With HSE06 hybrid DFT, we obtain for BaSr5Sn2Te8 in Amm2 an energy relative to the composition-weighted average of Ba3SnTe4 and Sr3SnTe4 in their Pmm2 forms of 6.640 meV per atom. With DFT-LDA, we obtain for monoclinic Ba3Sr3Sn2Te8 in No. 6 (remark: doubtful: it includes the strain energy of another functional's geometry) an energy relative to the composition-weighted average of Ba3SnTe4 and Sr3SnTe4 in their Pmm2 forms of 16.71 meV per atom.